| Compound | System | Method | Remark | Shift in C 1s binding energy relative to C with H and 2 C neighbours in gas-phase pyridine, averaged over 3 such atoms [eV] |
|---|---|---|---|---|
| hydroxylated (-111) surface of monoclinic HfO2 (2.3 terminal OH/nm², 2.3 bridging OH/nm², 2.3 H2O/nm²) | C atom (bonded to H and 2 C; one of 3 alike) of intact adsorbed pyridine, coverage 0.76 per nm² | PBEsol ΔSCF on r2SCAN+rVV10 geometries | not checked against measurements | -0.23 |